{"formula": "FeTeSe(012) surface", "sg": "Pmn21", "case": "non-spin-polarized", "xc": "r2SCAN+rVV10", "remark": "may be polar", "surface energy [J/m²]": 1.07}
{"formula": "LiScAu(100) surface", "sg": "Cmcm", "xc": "r2SCAN+rVV10", "surface energy [J/m²]": 1.29}
{"formula": "4H-germanium(20-21) surface", "sg": "P63/mmc", "xc": "r2SCAN", "surface energy [J/m²]": 1.13, "experiment": "Ge (Fd-3m): surface energy 1.06 J/m² ({111} implied)"}
{"formula": "PtBe4Al(11-20) surface", "sg": "P63mc", "xc": "r2SCAN", "surface energy [J/m²]": 1.56}
{"formula": "NiPd3O8(01-12) surface", "sg": "R-3m", "case": "non-spin-polarized", "xc": "r2SCAN", "surface energy [J/m²]": 1.44}
{"formula": "ScAlN2", "sg": "R-3m", "case": "(10-14) surface", "xc": "r2SCAN+rVV10", "surface energy [J/m²]": 1.52}
{"formula": "Na4Pd2O(001) surface", "sg": "Pmma", "xc": "r2SCAN", "surface energy [J/m²]": 0.41}
{"formula": "Ca3Bi2O8", "sg": "I41/a", "case": "(211) surface", "xc": "r2SCAN", "remark": "perhaps lowered by a distortion", "surface energy [J/m²]": 0.82}
{"formula": "Ti2Ta2Ga5Sb3(011) surface", "sg": "P2", "xc": "r2SCAN+rVV10", "surface energy [J/m²]": 1.43}
{"formula": "Rb5Ge2H4(011) surface", "sg": "P-1", "xc": "r2SCAN", "surface energy [J/m²]": 0.12}
{"formula": "Fe8NiPd3(113) surface", "sg": "P4/mmm", "xc": "r2SCAN", "surface energy [J/m²]": 1.93}
{"formula": "Fe2AlGe2(102) surface", "sg": "P-4c2", "xc": "r2SCAN", "surface energy [J/m²]": 1.03}